ZnO (hexagonal, P63mc) with 6.25% Sb occupancy on the Zn site (2.6×10²¹ cm⁻³), periodic array of neutral dopants, at the undoped r2SCAN lattice, a competing form, site symmetry 3m | r2SCAN (remark: not checked against measurements) | energy relative to the preferred form with site symmetry 1 0.21 eV | mean NN distance dNN of Sb 2.162 Å | min. NN distance of Sb 2.103 Å | max. Sb NN distance 2.337 Å | Sb displacement from the substitutional site 0.18 Å